With DFT-LDA, we obtain for rutile TiO2 ((100) film at -0.5% biaxial strain, space group Pnnm, the ideal rutile cell's axes) (remark: the same calculation in r2SCAN+rVV10 missed its lab check; r2SCAN+rVV10 missed a lab check of how strain shifts anatase's soft mode; undoped rutile TiO2 comes out much too soft) a soft TO mode frequency for E ∥ a of 131 cm⁻¹, a soft-mode frequency (E ∥ b) of 139 cm⁻¹, an ω_soft (E ∥ c) of 137 cm⁻¹, a soft-mode fraction of the ionic dielectric tensor component ε_ion,aa of 0.97, a soft-mode fraction of the ionic dielectric constant along b of 0.97 and a soft-mode fraction of the ionic dielectric constant along c of 1.
With r²SCAN+rVV10, we obtain for CaZrO3 in its perovskite form ((001) film at +2% biaxial strain, space group P21/m, pseudocubic axes a ≤ b) (remark: this method missed its lab check; r2SCAN+rVV10 missed a lab check of how strain shifts anatase's soft mode) a soft TO mode frequency for E ∥ a of 113 cm⁻¹, a soft-mode frequency (E ∥ b) of 70 cm⁻¹, an ω_soft (E ∥ c) of 242 cm⁻¹, a soft-mode fraction of the ionic dielectric tensor component ε_ion,aa of 0.36, a soft-mode fraction of the ionic dielectric constant along b of 0.75 and a soft-mode fraction of the ionic dielectric constant along c of 0.12.
Calculations on rutile TiO2 with 1 Sn for Ti in 8 formula units ((110) film clamped to the lattice of MoO2, space group Cm, the ideal rutile cell's axes a ≤ b) with DFT (PBEsol) (remark: the same calculation in r2SCAN+rVV10 missed its lab check; the cell is polar, so this may be a frozen ferroelectric's response; r2SCAN+rVV10 missed a lab check of how strain shifts anatase's soft mode; undoped rutile TiO2 comes out much too soft) yield a soft TO mode frequency for E ∥ a of 66 cm⁻¹, a soft-mode frequency (E ∥ b) of 66 cm⁻¹, an ω_soft (E ∥ c) of 134 cm⁻¹, a soft-mode fraction of the ionic dielectric tensor component ε_ion,aa of 0.24, a soft-mode fraction of the ionic dielectric constant along b of 0.24 and a soft-mode fraction of the ionic dielectric constant along c of 0.28.
With DFT-LDA, we obtain for a (100) superlattice of anatase TiO2 and GeO2 (1 and 1 cation planes in turn, stress-free, space group P21/m, the ideal anatase cell's axes) (remark: the same calculation in r2SCAN+rVV10 missed its lab check) a soft TO mode frequency for E ∥ a of 299 cm⁻¹, a soft-mode frequency (E ∥ b) of 310 cm⁻¹, an ω_soft (E ∥ c) of 466 cm⁻¹, a soft-mode fraction of the ionic dielectric tensor component ε_ion,aa of 0.24, a soft-mode fraction of the ionic dielectric constant along b of 0.48 and a soft-mode fraction of the ionic dielectric constant along c of 0.97.